Relaxed structures from a DFT study of Mn substituting for Si at the Σ5 (310)[001] symmetric tilt grain boundary in fluorite NiSi2

They can include metastable forms and reference structures, such as a clean host or a free molecule. Learned potentials proposed many of the starting structures, and made any amorphous part.

A periodic cell (MnNi56Si111, net moment 4.1 μB), relaxed in r2SCAN with the first 26 atoms held:
168
Lattice="5.3861 8.5162 0 -5.3861 8.5162 0 0 0 24.5604" pbc="T T T"
Ni -2.555 5.174 0.981
Ni 2.831 5.174 0.981
Si -3.897 9 1.099
Si 1.489 9.001 1.099
Si -1.43 9.138 1.162
Si 3.956 9.138 1.162
Ni 0.074 2.162 1.95
Ni 0.074 10.678 1.95
Ni -0.148 6.167 22.592
Ni -0.148 14.683 22.592
Si -3.992 10.443 22.722
Si 1.394 10.443 22.722
Si -1.388 10.543 22.737
Si 3.998 10.544 22.737
Si -1.474 4.523 23.595
Si -1.474 13.039 23.595
Si 1.407 4.787 23.678
Ni -2.56 8.873 23.684
Ni 2.826 8.874 23.684
Si 1.407 13.303 23.678
Ni -4.142 7.049 24.383
Si -1.248 7.027 24.362
Ni 1.244 7.049 24.383
Si 4.138 7.027 24.362
Si 0.133 2.947 24.469
Si 0.133 11.463 24.469
Si -3.942 6.652 2.031
Si 1.448 6.655 2.031
Si -1.287 6.661 2.14
Si 4.095 6.664 2.141
Si -1.279 4.001 2.625
Si 1.479 3.999 2.642
Si -1.279 12.514 2.634
Si 1.477 12.519 2.632
Ni -2.593 8.317 3.019
Ni 2.792 8.32 3.027
Ni 0.107 5.726 3.65
Si -3.953 10.029 3.683
Si -1.233 10.023 3.724
Si 1.428 10.028 3.687
Si 4.155 10.027 3.72
Ni 0.1 14.244 3.654
Ni -2.591 11.732 4.511
Ni 2.792 11.744 4.49
Si -3.956 7.422 4.588
Si -1.216 7.447 4.621
Si 1.426 7.423 4.591
Si 4.169 7.447 4.628
Si -1.244 4.888 5.321
Si 1.462 4.893 5.326
Si -1.252 13.407 5.329
Si 1.459 13.41 5.324
Ni 0.133 0.634 5.431
Ni 0.121 9.146 5.441
Si -1.241 2.344 6.183
Si -3.896 10.844 6.225
Si -1.243 10.851 6.218
Si 1.478 10.858 6.195
Ni -2.58 6.573 6.262
Ni 2.793 6.577 6.277
Ni 0.116 4.035 6.996
Ni 0.108 12.56 7.002
Si -3.904 8.293 7.104
Si -1.226 8.277 7.128
Si 1.454 8.281 7.119
Si 4.161 8.288 7.108
Si -1.226 5.703 7.923
Si 1.441 5.707 7.935
Ni -2.532 9.971 7.949
Ni 2.836 9.988 7.881
Si -1.227 14.225 7.929
Si 1.45 14.225 7.91
Si -1.223 3.186 8.709
Si 1.492 3.186 8.696
Si -1.205 11.698 8.743
Si 1.48 11.694 8.682
Ni 0.119 15.935 8.747
Ni 0.086 7.395 8.803
Ni -2.578 4.839 9.568
Ni 2.818 4.844 9.586
Si -3.913 9.119 9.618
Si 1.468 9.116 9.559
Si 4.159 9.169 9.719
Si -1.244 9.129 9.845
Ni 0.179 2.391 10.3
Ni 0.203 10.881 10.323
Si 4.079 6.611 10.408
Si -3.961 6.523 10.459
Si -1.346 6.591 10.478
Si 1.457 6.556 10.527
Si 1.522 4.009 11.323
Ni 2.742 8.233 11.267
Si 1.513 12.543 11.322
Si -1.355 3.801 11.412
Ni -2.786 8.184 11.437
Si -1.345 12.196 11.45
Si 1.544 10.086 11.992
Si -4.193 10.01 12.097
Ni 4.167 10.076 12.111
Si -0.03 5.625 12.245
Ni -0.939 9.84 12.229
Si -0.102 14.092 12.182
Mn 1.118 7.915 13.223
Si 3.785 8.043 13.347
Ni -2.808 11.806 13.257
Ni 2.566 11.881 13.273
Si -3.987 7.908 13.447
Si -1.5 7.93 13.433
Ni -0.1 14.877 14.221
Si 1.22 10.35 14.347
Si 3.94 10.384 14.32
Ni -0.211 6.161 14.36
Si -4.103 10.352 14.431
Si -1.446 10.354 14.35
Si 1.262 4.469 14.945
Si -1.49 13.03 14.908
Si 1.26 13.022 14.913
Si -1.539 4.427 14.996
Ni -2.792 8.698 15.313
Ni 2.569 8.731 15.264
Si 1.218 7.012 15.918
Si 3.924 7.023 15.945
Ni -0.102 11.321 15.939
Ni -0.096 2.727 15.974
Si -4.17 6.989 15.996
Si -1.47 6.975 16.018
Ni -2.838 5.275 16.825
Ni 2.596 5.303 16.775
Si -4.157 9.563 16.925
Si -1.417 9.61 16.864
Si 1.229 9.592 16.884
Si 3.94 9.568 16.859
Si -1.453 3.624 17.607
Si 1.261 3.627 17.602
Si 1.232 12.123 17.631
Si -1.449 12.157 17.606
Ni -0.113 7.892 17.703
Ni -0.126 16.381 17.715
Si -1.477 6.188 18.491
Si 1.262 6.2 18.46
Ni -2.767 10.466 18.548
Ni 2.612 10.458 18.547
Si -1.476 14.691 18.488
Si 1.24 14.694 18.509
Ni -0.092 4.495 19.271
Ni -0.111 12.992 19.303
Si -4.137 8.754 19.381
Si -1.427 8.76 19.397
Si 1.249 8.753 19.379
Si 3.951 8.758 19.394
Si -1.41 2.817 20.191
Si 1.26 2.834 20.192
Ni -2.814 7.078 20.204
Ni 2.571 7.074 20.2
Si -1.419 11.324 20.208
Si 1.257 11.34 20.198
Si -1.446 5.361 20.968
Si 1.239 5.351 20.986
Si -1.456 13.877 20.977
Si 1.239 13.863 20.995
Ni -0.045 1.124 21.051
Ni -0.044 9.633 21.059
Ni -2.785 12.218 21.845
Ni 2.611 12.217 21.836
Si -1.425 7.938 21.877
Si 3.962 7.939 21.873
Si -4.081 7.909 22.086
Si 1.306 7.906 22.082

A periodic cell (MnNi56Si111, net moment 2.6 μB), relaxed in r2SCAN with the first 26 atoms held:
168
Lattice="5.3861 8.5162 0 -5.3861 8.5162 0 0 0 24.5604" pbc="T T T"
Ni -2.555 5.174 0.981
Ni 2.831 5.174 0.981
Si -3.897 9 1.099
Si 1.489 9.001 1.099
Si -1.43 9.138 1.162
Si 3.956 9.138 1.162
Ni 0.074 2.162 1.95
Ni 0.074 10.678 1.95
Ni -0.148 6.167 22.592
Ni -0.148 14.683 22.592
Si -3.992 10.443 22.722
Si 1.394 10.443 22.722
Si -1.388 10.543 22.737
Si 3.998 10.544 22.737
Si -1.474 4.523 23.595
Si -1.474 13.039 23.595
Si 1.407 4.787 23.678
Ni -2.56 8.873 23.684
Ni 2.826 8.874 23.684
Si 1.407 13.303 23.678
Ni -4.142 7.049 24.383
Si -1.248 7.027 24.362
Ni 1.244 7.049 24.383
Si 4.138 7.027 24.362
Si 0.133 2.947 24.469
Si 0.133 11.463 24.469
Si -3.948 6.649 2.032
Si 1.435 6.647 2.032
Si -1.298 6.663 2.142
Si 4.089 6.663 2.141
Si -1.29 3.992 2.633
Si 1.469 3.998 2.641
Si -1.291 12.508 2.633
Si 1.471 12.514 2.641
Ni -2.604 8.315 3.026
Ni 2.778 8.314 3.024
Ni 0.085 5.722 3.657
Si -3.972 10.017 3.693
Si -1.242 10.022 3.721
Si 1.413 10.019 3.694
Si 4.143 10.02 3.72
Ni 0.089 14.237 3.653
Ni -2.609 11.726 4.506
Ni 2.779 11.725 4.508
Si -3.977 7.419 4.592
Si -1.239 7.439 4.634
Si 1.406 7.42 4.59
Si 4.147 7.437 4.628
Si -1.269 4.88 5.332
Si 1.436 4.876 5.327
Si -1.268 13.396 5.324
Si 1.439 13.396 5.324
Ni 0.102 0.62 5.44
Ni 0.102 9.143 5.448
Si -1.27 2.317 6.214
Si 1.461 2.318 6.217
Si -1.277 10.84 6.215
Si 1.466 10.838 6.221
Ni -2.621 6.566 6.277
Ni 2.767 6.562 6.266
Ni 0.088 4.019 7.01
Ni 0.088 12.543 7.003
Si -3.958 8.278 7.133
Si -1.262 8.277 7.126
Si 1.434 8.27 7.123
Si 4.13 8.268 7.117
Si -1.26 5.682 7.917
Si 1.413 5.693 7.918
Ni 2.817 9.949 7.944
Ni -2.588 9.96 7.944
Si -1.249 14.215 7.911
Si 1.404 14.22 7.923
Si -1.223 3.146 8.733
Si 1.451 3.165 8.713
Si -1.247 11.684 8.718
Si 1.44 11.66 8.692
Ni 0.056 7.39 8.782
Ni 0.051 15.923 8.793
Ni -2.615 4.799 9.56
Ni 2.801 4.836 9.558
Si 1.431 9.096 9.616
Si -3.956 9.111 9.663
Si -1.311 9.124 9.807
Si 4.113 9.154 9.837
Ni 0.138 10.865 10.317
Ni 0.182 2.369 10.365
Si 1.453 6.528 10.443
Si -1.419 6.591 10.41
Si -3.999 6.493 10.464
Si 4.022 6.606 10.459
Si -1.468 3.746 11.327
Si 1.533 4.006 11.311
Si 1.452 12.492 11.322
Ni -2.801 8.131 11.393
Ni 2.615 8.208 11.42
Si -1.388 12.249 11.421
Si -0.075 5.743 12.111
Ni -1.266 9.988 12.115
Si 1.171 9.974 12.112
Ni 4.25 9.997 12.181
Si -0.108 14.094 12.207
Si -4.057 10.049 12.293
Mn -0.037 3.652 13.26
Ni -2.786 11.879 13.262
Ni 2.571 11.861 13.258
Si -1.494 8.028 13.379
Si 3.932 8.027 13.402
Si -3.958 7.93 13.458
Si 1.455 7.88 13.451
Ni -0.055 6.342 14.225
Ni -0.064 14.849 14.246
Si -1.49 10.385 14.333
Si 1.321 10.378 14.429
Si 3.951 10.353 14.37
Si -1.446 13.005 14.927
Si 1.298 13.04 14.914
Si 1.39 4.45 15.008
Si -1.525 4.555 14.986
Ni -2.736 8.687 15.283
Ni 2.601 8.701 15.311
Ni -0.059 11.31 15.934
Ni -0.125 2.842 15.956
Si -1.398 7.012 15.964
Si 1.249 6.986 15.991
Si 3.99 7.022 15.975
Si -4.137 7.061 15.992
Ni -2.787 5.33 16.801
Ni 2.634 5.314 16.798
Si -4.139 9.636 16.776
Si -1.415 9.616 16.842
Si 1.245 9.592 16.908
Si 4.002 9.63 16.85
Si 1.269 3.628 17.587
Si -1.435 3.651 17.616
Si -1.417 12.155 17.595
Si 1.28 12.157 17.607
Ni -0.092 7.886 17.71
Ni -0.099 16.431 17.711
Si -1.455 6.2 18.494
Si 1.286 6.193 18.49
Ni -2.755 10.484 18.527
Ni 2.628 10.474 18.546
Si -1.442 14.728 18.497
Si 1.265 14.737 18.49
Ni -0.075 4.501 19.283
Si -4.115 8.788 19.345
Ni -0.077 13.016 19.276
Si -1.425 8.773 19.38
Si 1.269 8.764 19.384
Si 3.967 8.771 19.395
Si -1.395 2.825 20.192
Si 1.274 2.832 20.184
Ni -2.806 7.092 20.201
Ni 2.587 7.081 20.209
Si -1.401 11.341 20.189
Si 1.267 11.351 20.191
Ni -0.032 1.127 21.049
Si -1.443 5.37 20.967
Si 1.252 5.354 20.997
Ni -0.042 9.642 21.049
Si -1.44 13.877 20.969
Si 1.252 13.876 20.993
Ni -2.771 12.216 21.837
Ni 2.614 12.22 21.834
Si -1.418 7.945 21.874
Si 3.974 7.948 21.875
Si -4.077 7.911 22.08
Si 1.308 7.907 22.081

A periodic cell (MnNi56Si111, net moment 1.4 μB), relaxed in r2SCAN with the first 26 atoms held:
168
Lattice="5.3861 8.5162 0 -5.3861 8.5162 0 0 0 24.5604" pbc="T T T"
Ni -2.555 5.174 0.981
Ni 2.831 5.174 0.981
Si -3.897 9 1.099
Si 1.489 9.001 1.099
Si -1.43 9.138 1.162
Si 3.956 9.138 1.162
Ni 0.074 2.162 1.95
Ni 0.074 10.678 1.95
Ni -0.148 6.167 22.592
Ni -0.148 14.683 22.592
Si -3.992 10.443 22.722
Si 1.394 10.443 22.722
Si -1.388 10.543 22.737
Si 3.998 10.544 22.737
Si -1.474 4.523 23.595
Si -1.474 13.039 23.595
Si 1.407 4.787 23.678
Ni -2.56 8.873 23.684
Ni 2.826 8.874 23.684
Si 1.407 13.303 23.678
Ni -4.142 7.049 24.383
Si -1.248 7.027 24.362
Ni 1.244 7.049 24.383
Si 4.138 7.027 24.362
Si 0.133 2.947 24.469
Si 0.133 11.463 24.469
Si -3.946 6.641 2.029
Si 1.444 6.646 2.035
Si -1.276 6.644 2.141
Si 4.105 6.651 2.142
Si -1.278 3.986 2.635
Si 1.48 3.986 2.641
Si -1.286 12.499 2.634
Si 1.49 12.501 2.643
Ni -2.591 8.297 3.014
Ni 2.795 8.3 3.029
Ni 0.113 5.695 3.657
Si -3.961 9.998 3.688
Si -1.23 9.998 3.715
Si 1.434 10.01 3.69
Si 4.166 10 3.729
Ni 0.104 14.212 3.654
Ni -2.6 11.698 4.487
Ni 2.819 11.713 4.508
Si -3.955 7.393 4.576
Si -1.214 7.415 4.615
Si 1.437 7.384 4.602
Si 4.165 7.409 4.631
Si -1.257 13.357 5.314
Si 1.462 13.364 5.326
Ni 0.136 0.591 5.439
Si -1.215 4.852 5.351
Si 1.466 4.856 5.354
Ni 0.121 9.111 5.424
Si -1.219 2.311 6.23
Ni -2.58 6.541 6.244
Si -3.895 10.821 6.223
Si -1.265 10.799 6.205
Si 1.494 10.796 6.197
Ni 2.799 6.519 6.281
Ni 0.16 3.996 7.028
Ni 0.093 12.477 6.972
Si -3.902 8.249 7.107
Si 1.455 8.223 7.122
Si 4.155 8.231 7.099
Si -1.239 8.251 7.108
Si 1.412 14.167 7.845
Si -1.192 5.657 7.923
Ni 2.842 9.92 7.893
Ni -2.565 9.951 7.939
Si -1.23 14.15 7.927
Si 1.486 5.688 8.079
Ni 0.056 7.388 8.743
Si 1.464 11.591 8.666
Ni 0.121 15.868 8.741
Si -1.198 3.146 8.757
Si 1.486 3.179 8.804
Si -1.161 11.605 8.763
Ni -2.65 4.798 9.431
Si 1.54 8.935 9.619
Si -3.943 9.068 9.591
Ni 2.949 4.748 9.659
Si 4.134 9.088 9.703
Si -1.252 9.043 9.763
Si 4.123 6.617 10.346
Ni 0.13 2.256 10.373
Si -1.361 6.502 10.399
Ni 0.255 10.71 10.35
Si -3.902 6.441 10.45
Si 1.781 12.153 11.216
Ni -2.766 8.144 11.357
Ni 2.807 8.187 11.407
Si -1.161 12.153 11.414
Si 1.617 4.363 11.46
Si -1.339 3.108 11.918
Si -3.608 10.324 11.872
Si 1.004 9.477 12.145
Ni -1.281 9.941 12.096
Si -0.427 5.29 12.167
Mn 3.55 5.66 12.32
Si 0.574 13.832 12.374
Ni -0.293 1.121 12.637
Si 1.599 6.839 12.863
Si -4.141 7.961 13.335
Si -1.575 7.983 13.355
Ni -2.756 11.945 13.352
Si 3.867 7.905 13.479
Ni 2.415 12.24 13.465
Ni -0.156 6.284 14.199
Si 1.164 1.908 14.303
Si -1.461 10.366 14.324
Si 1.304 10.436 14.29
Si 3.848 10.543 14.278
Ni -0.091 14.784 14.281
Si -1.502 13.051 14.946
Si 1.225 4.504 14.957
Si -1.492 4.57 15.05
Si 1.186 13.063 15.131
Ni -2.872 8.742 15.228
Ni 2.627 8.809 15.258
Si -1.46 7.057 15.932
Si 1.215 7.101 15.876
Ni -0.113 11.287 15.938
Ni -0.137 2.827 15.968
Si -4.18 7.045 15.987
Si 3.935 7.09 15.96
Ni 2.576 5.369 16.735
Ni -2.813 5.362 16.849
Si -1.47 9.616 16.822
Si 1.233 9.605 16.849
Si -4.188 9.634 16.86
Si 3.955 9.639 16.866
Si -1.467 3.671 17.639
Si 1.248 3.68 17.597
Si -1.468 12.188 17.583
Si 1.238 12.156 17.619
Ni -0.135 7.918 17.665
Ni -0.118 16.428 17.71
Si 1.247 6.236 18.449
Si -1.469 6.234 18.509
Si 3.901 6.218 18.475
Ni -2.79 10.502 18.515
Ni 2.597 10.491 18.544
Si 1.245 14.755 18.522
Ni -0.091 4.524 19.282
Ni -0.115 13.028 19.27
Si -4.135 8.787 19.372
Si -1.441 8.793 19.372
Si 1.236 8.779 19.351
Si 3.943 8.789 19.387
Si -1.412 2.838 20.192
Si 1.253 2.85 20.189
Ni -2.812 7.116 20.221
Ni 2.562 7.099 20.188
Si -1.422 11.345 20.186
Si 1.242 11.362 20.197
Ni -0.05 1.136 21.047
Si -1.453 5.382 20.972
Si 1.243 5.367 20.99
Ni -0.054 9.645 21.044
Si -1.461 13.895 20.967
Si 1.237 13.883 20.986
Ni -2.78 12.222 21.837
Ni 2.605 12.228 21.833
Si 3.961 7.946 21.868
Si -1.42 7.951 21.88
Si -4.084 7.919 22.089
Si 1.3 7.915 22.078

A periodic cell (MnNi56Si111, net moment 2 μB), relaxed in r2SCAN with the first 26 atoms held:
168
Lattice="5.3861 8.5162 0 -5.3861 8.5162 0 0 0 24.5604" pbc="T T T"
Ni -2.555 5.174 0.981
Ni 2.831 5.174 0.981
Si -3.897 9 1.099
Si 1.489 9.001 1.099
Si -1.43 9.138 1.162
Si 3.956 9.138 1.162
Ni 0.074 2.162 1.95
Ni 0.074 10.678 1.95
Ni -0.148 6.167 22.592
Ni -0.148 14.683 22.592
Si -3.992 10.443 22.722
Si 1.394 10.443 22.722
Si -1.388 10.543 22.737
Si 3.998 10.544 22.737
Si -1.474 4.523 23.595
Si -1.474 13.039 23.595
Si 1.407 4.787 23.678
Ni -2.56 8.873 23.684
Ni 2.826 8.874 23.684
Si 1.407 13.303 23.678
Ni -4.142 7.049 24.383
Si -1.248 7.027 24.362
Ni 1.244 7.049 24.383
Si 4.138 7.027 24.362
Si 0.133 2.947 24.469
Si 0.133 11.463 24.469
Si -3.939 6.651 2.034
Si 1.446 6.652 2.033
Si -1.287 6.658 2.143
Si 4.103 6.657 2.143
Si -1.277 3.995 2.629
Si 1.484 3.997 2.646
Si -1.277 12.515 2.637
Si 1.485 12.516 2.639
Ni -2.594 8.315 3.024
Ni 2.794 8.317 3.021
Ni 0.103 5.712 3.651
Si -3.95 10.033 3.694
Si -1.231 10.022 3.723
Si 1.435 10.029 3.688
Si 4.158 10.025 3.723
Ni 0.11 14.239 3.663
Ni -2.579 11.736 4.521
Ni 2.805 11.738 4.503
Si -3.952 7.423 4.598
Si -1.211 7.439 4.623
Si 1.43 7.411 4.584
Si 4.174 7.451 4.621
Si -1.232 4.883 5.348
Si 1.459 4.886 5.338
Si -1.226 13.399 5.346
Si 1.477 13.406 5.337
Ni 0.129 0.644 5.434
Ni 0.128 9.14 5.426
Si 1.487 2.349 6.248
Si -1.233 2.351 6.219
Si 1.49 10.841 6.206
Si -1.224 10.854 6.217
Ni -2.568 6.575 6.282
Ni 2.801 6.569 6.261
Ni 0.12 4.042 7.036
Ni 0.155 12.541 7.036
Si -3.894 8.307 7.087
Si -1.222 8.296 7.115
Si 1.474 8.284 7.103
Si 4.156 8.286 7.098
Ni -2.539 9.996 7.926
Ni 2.833 9.982 7.908
Si -1.215 14.209 7.9
Si 1.504 14.204 7.945
Si -1.205 5.717 7.961
Si 1.461 5.711 7.953
Ni 0.132 15.911 8.704
Si -1.182 3.159 8.78
Si 1.48 3.201 8.808
Ni 0.119 7.432 8.758
Si -1.225 11.717 8.754
Si 1.523 11.699 8.752
Ni 2.845 4.905 9.583
Si -3.903 9.083 9.578
Si 1.486 9.116 9.6
Ni -2.49 4.845 9.657
Si -1.244 9.12 9.739
Si 4.133 9.13 9.736
Ni 0.136 2.246 10.343
Si 4.159 6.685 10.34
Ni 0.177 10.872 10.34
Si -3.917 6.538 10.437
Si 1.375 6.504 10.512
Si -1.156 6.528 10.561
Ni -2.653 8.126 11.349
Si 1.618 12.41 11.348
Ni 2.687 8.242 11.361
Si -1.473 12.206 11.36
Si -1.106 3.804 11.53
Si -3.645 10.301 11.838
Mn 3.069 5.755 12.15
Si 1.122 9.887 12.132
Ni -1.299 10.041 12.101
Si 0.114 14.032 12.159
Ni -0.363 1.042 12.548
Si 0.754 5.066 12.545
Si -4.115 7.945 13.256
Si -1.516 7.998 13.338
Ni 2.7 11.917 13.287
Si 1.477 7.679 13.35
Si 3.875 7.858 13.45
Ni -2.916 12.018 13.354
Ni -0.092 14.737 14.235
Si 1.117 1.861 14.264
Ni -0.115 6.34 14.269
Si -1.515 10.418 14.3
Si 3.933 10.366 14.335
Si 1.353 10.42 14.393
Si -1.479 4.529 14.934
Si 1.286 12.983 14.928
Si 1.192 4.499 15.05
Si -1.492 12.986 14.973
Ni -2.895 8.733 15.191
Ni 2.589 8.679 15.263
Si -1.489 7.046 15.939
Ni -0.101 11.252 15.928
Ni -0.124 2.797 15.984
Si -4.176 7.006 15.951
Si 1.2 7.021 16.008
Si 3.967 6.994 15.963
Ni -2.814 5.315 16.778
Ni 2.591 5.307 16.786
Si -1.473 9.58 16.803
Si 3.949 9.599 16.849
Si -4.176 9.599 16.86
Si 1.217 9.557 16.875
Si -1.474 3.646 17.621
Si 1.254 3.622 17.631
Si -1.443 12.142 17.594
Si 1.243 12.142 17.589
Ni -0.158 7.89 17.705
Ni -0.117 16.402 17.694
Si -1.49 6.188 18.488
Si 1.244 6.204 18.482
Si 3.914 6.193 18.496
Ni -2.772 10.457 18.522
Ni 2.594 10.458 18.525
Si 1.253 14.716 18.486
Ni -0.1 4.496 19.282
Ni -0.097 13.004 19.271
Si -4.137 8.758 19.366
Si -1.442 8.767 19.397
Si 1.229 8.762 19.373
Si 3.949 8.764 19.383
Si -1.421 2.815 20.184
Si 1.258 2.828 20.187
Ni -2.821 7.08 20.208
Ni 2.561 7.084 20.197
Si -1.414 11.327 20.186
Si 1.253 11.343 20.19
Ni -0.048 1.123 21.043
Si -1.452 5.366 20.972
Si 1.236 5.351 20.993
Si -1.451 13.881 20.966
Si 1.236 13.865 20.989
Ni -0.049 9.64 21.059
Ni -2.777 12.216 21.83
Ni 2.607 12.215 21.832
Si -1.426 7.94 21.874
Si 3.959 7.942 21.872
Si -4.083 7.91 22.084
Si 1.302 7.91 22.085

A periodic cell (MnNi56Si111, net moment 4.5 μB), relaxed in r2SCAN with the first 26 atoms held:
168
Lattice="5.3861 8.5162 0 -5.3861 8.5162 0 0 0 24.5604" pbc="T T T"
Ni -2.555 5.174 0.981
Ni 2.831 5.174 0.981
Si -3.897 9 1.099
Si 1.489 9.001 1.099
Si -1.43 9.138 1.162
Si 3.956 9.138 1.162
Ni 0.074 2.162 1.95
Ni 0.074 10.678 1.95
Ni -0.148 6.167 22.592
Ni -0.148 14.683 22.592
Si -3.992 10.443 22.722
Si 1.394 10.443 22.722
Si -1.388 10.543 22.737
Si 3.998 10.544 22.737
Si -1.474 4.523 23.595
Si -1.474 13.039 23.595
Si 1.407 4.787 23.678
Ni -2.56 8.873 23.684
Ni 2.826 8.874 23.684
Si 1.407 13.303 23.678
Ni -4.142 7.049 24.383
Si -1.248 7.027 24.362
Ni 1.244 7.049 24.383
Si 4.138 7.027 24.362
Si 0.133 2.947 24.469
Si 0.133 11.463 24.469
Si -3.953 6.647 2.03
Si 1.434 6.647 2.03
Si -1.301 6.665 2.14
Si 4.087 6.663 2.14
Si -1.293 3.992 2.631
Si 1.466 3.999 2.638
Si -1.293 12.509 2.631
Si 1.467 12.514 2.638
Ni -2.611 8.314 3.022
Ni 2.779 8.314 3.022
Ni 0.083 5.722 3.652
Si -3.976 10.017 3.692
Si -1.25 10.022 3.715
Si 1.411 10.016 3.69
Si 4.139 10.02 3.718
Ni 0.085 14.236 3.652
Ni -2.615 11.728 4.501
Ni 2.773 11.725 4.503
Si -3.983 7.418 4.586
Si -1.248 7.435 4.627
Si 1.403 7.419 4.584
Si 4.142 7.436 4.627
Si -1.277 4.881 5.322
Si 1.43 4.877 5.323
Si -1.276 13.397 5.322
Si 1.432 13.393 5.323
Ni 0.096 0.62 5.44
Ni 0.093 9.136 5.43
Si -1.281 2.318 6.208
Si 1.454 2.321 6.209
Si -1.279 10.836 6.203
Si 1.45 10.834 6.208
Ni -2.629 6.561 6.269
Ni 2.759 6.562 6.264
Ni 0.076 4.024 6.998
Ni 0.078 12.537 6.992
Si -3.966 8.265 7.122
Si -1.266 8.269 7.109
Si 1.417 8.265 7.112
Si 4.118 8.265 7.117
Si -1.27 5.688 7.919
Si 1.398 5.698 7.915
Ni 2.789 9.947 7.919
Ni -2.583 9.954 7.92
Si -1.269 14.198 7.913
Si 1.396 14.21 7.921
Si 1.438 3.15 8.685
Si -1.272 3.166 8.702
Si -1.251 11.68 8.716
Si 1.439 11.675 8.689
Ni 0.042 7.395 8.777
Ni 0.037 15.9 8.788
Ni -2.622 4.82 9.564
Ni 2.77 4.816 9.554
Si -3.967 9.091 9.595
Si 1.414 9.095 9.607
Si -1.301 9.138 9.802
Si 4.061 9.108 9.798
Ni 0.115 2.337 10.28
Ni 0.151 10.889 10.319
Si -1.395 6.594 10.442
Si -3.999 6.495 10.477
Si 1.384 6.49 10.461
Si 3.996 6.571 10.464
Si 1.429 3.983 11.26
Si 1.465 12.529 11.338
Si -1.405 3.734 11.389
Ni -2.806 8.175 11.387
Ni 2.564 8.151 11.414
Si -1.423 12.263 11.415
Si -4.177 9.996 12.07
Ni -1.201 9.985 12.104
Si 1.247 10.006 12.093
Ni 4.139 9.986 12.1
Si -0.133 5.575 12.193
Si -0.144 14.096 12.245
Ni -2.928 11.752 13.124
Ni 2.58 11.868 13.263
Si -3.886 7.932 13.434
Si 3.937 8.035 13.38
Si -1.444 8.078 13.388
Si 1.454 7.883 13.455
Ni -0.073 6.359 14.233
Ni 0.037 14.989 14.224
Si -1.425 10.441 14.316
Si 3.963 10.384 14.309
Si -4.083 10.357 14.426
Si 1.35 10.359 14.429
Mn -1.433 13.044 14.774
Si -1.458 4.528 14.919
Si 1.336 4.523 14.888
Si 1.28 13.053 14.918
Ni 2.642 8.7 15.298
Ni -2.727 8.761 15.312
Ni -0.079 2.801 15.926
Si 3.999 6.969 15.947
Si -1.396 7.031 15.976
Si 1.258 7.014 16.001
Si -4.087 7.05 16.005
Ni -0.002 11.249 15.962
Ni -2.752 5.315 16.784
Ni 2.581 5.335 16.831
Si -4.123 9.607 16.904
Si -1.369 9.625 16.881
Si 1.279 9.569 16.913
Si 3.996 9.605 16.859
Si -1.412 12.172 17.547
Si -1.42 3.64 17.6
Si 1.278 3.642 17.599
Si 1.297 12.155 17.605
Ni -0.092 7.888 17.731
Ni -0.082 16.415 17.712
Si -1.443 6.191 18.497
Si 1.276 6.199 18.511
Ni -2.752 10.482 18.544
Si -1.45 14.72 18.487
Si 1.286 14.713 18.478
Ni 2.651 10.467 18.552
Ni -0.081 4.485 19.289
Ni -0.071 13.016 19.271
Si -4.11 8.769 19.388
Si -1.421 8.771 19.394
Si 1.276 8.766 19.389
Si 3.98 8.76 19.398
Si -1.393 2.817 20.205
Si 1.276 2.832 20.192
Ni -2.799 7.081 20.205
Ni 2.591 7.089 20.221
Si -1.395 11.35 20.18
Si 1.275 11.352 20.185
Si -1.443 5.36 20.97
Si 1.254 5.355 20.995
Ni -0.038 9.648 21.049
Si -1.434 13.878 20.963
Si 1.251 13.871 20.992
Ni -0.029 1.123 21.06
Ni -2.767 12.219 21.837
Ni 2.612 12.217 21.84
Si -1.413 7.947 21.875
Si 3.975 7.946 21.882
Si -4.074 7.905 22.084
Si 1.31 7.91 22.087
